Simulation summary

[vdW-DF-C09] Cs3RbHg2Sn2 (Pm), Sr substituting for Rb, 1 in 4 (remark: doubtful: it includes the strain energy of another functional's geometry): substitutional energy = -0.21 eV
[GGA-PBEsol] MgHg3Te4 (Pmn21, No. 31), V_Te (q = 0) center (site 3 of 3), 32-atom cell: calculated max. energy gap near E_F = 0.522 eV, calculated HOMO-LUMO gap = 0.522 eV